hafnium zirconate (space group P-1), C_i center, chemically ordered alloy; DD-RSH-CAM; shortest C–O separation, defect charge +4: 1.26 Å; shortest C–O separation, defect charge +2: 1.29 Å; shortest C–O separation, defect charge 0: 1.42 Å